Simulation summary

- cubic strontium hydride fluoride (SrHF) (#216), -1.5% biaxial strain in the (001) plane: HSE06@PBE theoretical band gap Eg 5.8 eV
- orthorhombic Mo3 N4 W1 (#43): PBE theoretical band gap Eg 0.0 eV
- TlSe-type thallium indium disulfide, +1.5% shear strain between [001] and [100]: AM05 theoretical band gap Eg 0.8 eV [measured: unstrained TlInS2 (C2/c): band gap 2.2 eV (indirect)]
- monoclinic Ta5 W3 (#10): TPSS theoretical band gap Eg 0.0 eV
- 4H-silicon carbide, started as P63mc: HSE06@PBE theoretical band gap Eg 3.2 eV [measured: band gap 3.2 eV (4H, 298 K)]
- CuGaBr4, sheet, +4% biaxial strain in its plane: HSE06 theoretical band gap Eg 1.8 eV
- Ge2HfTiO6 (P4/mmm): HSE06 theoretical band gap Eg 2.3 eV
- orthorhombic Ni2 Pd1 (#71), -0.75% uniaxial strain along [001]: AM05 theoretical band gap Eg 0.0 eV
- rhombohedral Al1 Ga1 Lu2 O6 (#146): PBEsol theoretical band gap Eg 4.1 eV
- rhombohedral Hg1 In1 O2 (#166): WC theoretical band gap Eg 0.0 eV
- ScGaAl2N4 (P-42m), +2.25% shear strain between [001] and [100]: LDA theoretical band gap Eg 3.1 eV
- Pb2TiSnO6 (Fm-3m), -1% uniaxial strain along [110]: PBE theoretical band gap Eg 2.6 eV